Simulation summary

compound & system & functional & remark & reaction energy from separated reactants to separated products [eV] & adsorbed product complex energy with respect to the isolated reactants [eV] & E$_{des}$ of the gaseous product [eV] \\
\hline
F/Si(100)-(2×1) with F-Si-Si-F dimers & etch step (*Si)CF3 + HF(g) → *SiF + CHF3(g) (HF breaking the last C-Si back bond; once the site has reacted with 2 F2; C in place of the reacting Si atom), supercell cross-section 1.18 nm² & HSE06-D3(BJ)//r²SCAN+rVV10 with a CCSD(T) cluster correction & not checked against measurements; may include the relief of strain in an etched pit & -1.57 & -1.79 & 0.22 \\